Computed values

1. second transition state in the aqueous oxidation of the Si-C bond of Si(OH)2F-CH3 (a cluster model of a low-k organosilicate) by H2O2 with F⁻, 3 further explicit waters, etchant at 1 mol/L, its parts already together, multistep oxidation; at this point: C-O forms, Si-C breaks, O-O breaks and H transfer: ωB97M-V/SMD//B3LYP-D4 (remark: probably too high, as this functional overestimates saddles with a long O-O bond) Si-C Wiberg bond order (bond to the leaving group) 0.52, intrinsic atomic orbital charge on the central Si 1.88 e, intrinsic atomic orbital charge on the leaving C -0.80 e
2. amorphous In-Ga-Zn-O (In:Ga:Zn = 2:3:1), O atom (bonded to 2 In and 1 Ga; 2.01 Å from the defect) at interstitial H (charge +1; as a hydroxyl; nearest metals Ga at 2.3 Å, Ga at 2.6 Å, In at 2.6 Å, In at 3.0 Å and Ga at 3.0 Å): r2SCAN (remark: not checked against measurements; a learned potential made the glass; without the cell's charged background, about 0.2 eV higher per unit of positive charge; with the core hole its sign may differ) initial-state O 1s binding-energy shift (relative to its element's mean in the defect-free film) 0.20 eV, initial-state O 1s binding-energy shift (relative to the same atom without the defect) 0.19 eV